We ran r2SCAN+rVV10 on the AlLaN₂ (001) surface in P4/nmm, No. 129 and found that its surface energy is 1.49 J m-2.
We ran r2SCAN+U on the VGaF₅ (201̄) surface in C2/c, No. 15 (remark: may be polar) and found that its surface energy is 0.70 J m-2.